DFT results

an isolated pair of neutral S and I atoms, lowest electronic state found, relative to the separate atoms by scalar-relativistic ωB97M-V (remark: not checked against measurements) -> interaction energy (0.6 Å apart) 918.4 eV, interaction energy (0.7 Å apart) 553.5 eV, interaction energy (0.8 Å apart) 346.5 eV, interaction energy (0.9 Å apart) 227.9 eV, interaction energy (1 Å apart) 154.1 eV, interaction energy (1.1 Å apart) 105.4 eV